DFT results

compound; theory; remark; log10 k_des(200 °C) in s⁻¹; log10 k_des(300 °C) in s⁻¹; log10 k_des(400 °C) in s⁻¹
CH3I adsorbed on Si-terminated hexagonal MoSi2(10-11); detailed balance with unit sticking on rev-vdW-DF2; this method missed its lab check on binding energies; 10.1; 10.8; 11.3
CpH adsorbed on Sc/Si-terminated ScSi(010) (axes c < a < b); detailed balance with unit sticking on optB88-vdW//rev-vdW-DF2; the same calculation in rev-vdW-DF2 missed its lab check on binding energies; 1.0; 3.8; 5.7